Task: estimate the GGA-PBEsol result for BeTeO4 (I-4) ([100], [001] shear strain component = +5.4%).
Answer: wavenumber of the lowest-lying optical phonon at the Brillouin zone centre (negative if imaginary) 149.4 1/cm, ⟨ε∞⟩ 3.134 and polarization-averaged long-wavelength refractive index 1.770

Task: estimate the SevenNet-0 (machine-learned potential) result for TiVCu3Cd3 (P4mm) (remark: doubtful: it relaxed to a cell whose proportions differ from the given one's by over 8%).
Answer: wavenumber of the lowest-lying optical phonon at the Brillouin zone centre (negative if imaginary) 60.21 1/cm

Q: What does PET-MAD-S 1.6 (machine-learned potential) give for RbAgI2 (P-3m1) (at p = 3 GPa)?
A: The wavenumber of the lowest-lying optical phonon at the Brillouin zone centre (negative if imaginary) is 66.81 1/cm.

Task: estimate the GGA-PBE result for TiSi2O6 (C2) (+0.75% biaxial strain parallel to (001)).
Answer: wavenumber of the lowest-lying optical phonon at the Brillouin zone centre (negative if imaginary) 69.98 1/cm